Computed values

r2SCAN+U+rVV10, averaged at 300 K gives Na2VBr2Cl2 (space group Cmmm) an avg. mh* of 19.84 m0.
r2SCAN+D4, averaged at 300 K gives RhOCl (space group Pmmn) an avg. mh* of 0.39 m0.
r2SCAN, averaged at 300 K gives beta-silver mercuric iodide an avg. mh* of 1.01 m0.
r2SCAN+D4, averaged at 300 K predicts that TaMoSe3Br (space group P3m1) has an avg. mh* of 1.24 m0.
r2SCAN+rVV10, averaged at 300 K predicts that 6H-plumbous iodide (space group P3m1) has an avg. mh* of 1.15 m0.
r2SCAN, averaged at 300 K predicts that Si3P2 (space group Imma) has an avg. mh* of 0.35 m0.
a calculation of effective masses (r2SCAN on HSE06's structure, without spin-orbit coupling) predicts that Ge2SeS (space group Pmc2_1) has an avg. mh* of 1.06 m0, an electron effective mass for density of states calculations of 0.63 m0, a minimum directional electron effective mass of 0.12 m0, an electron effective mass in the heaviest direction of 1.29 m0, a CB to CB+1 separation ΔE at the CBM k-point of 1.26 eV and a m*_DOS,h of 1.52 m0.
r2SCAN+rVV10, averaged at 300 K predicts that AuCrSeS (space group R3m) has an avg. mh* of 0.57 m0.
r2SCAN, averaged at 300 K predicts that Ba2Mn2SbPF2 (space group P4mm) has an avg. mh* of 0.56 m0.
a calculation of effective masses (r2SCAN on HSE06's structure, without spin-orbit coupling) predicts that Li3BiZn2O6 (space group C2/m) has an avg. mh* of 3.07 m0, an electron effective mass for density of states calculations of 0.48 m0, a minimum directional electron effective mass of 0.47 m0, an electron effective mass in the heaviest direction of 0.56 m0, a CB to CB+1 separation ΔE at the CBM k-point of 4.02 eV and a m*_DOS,h of 7.21 m0.
r2SCAN, averaged at 300 K gives stannite copper manganese tin selenide an avg. mh* of 1.03 m0.
r2SCAN+rVV10, averaged at 300 K predicts that thallium antimony disulfide (space group R3) has an avg. mh* of 0.60 m0.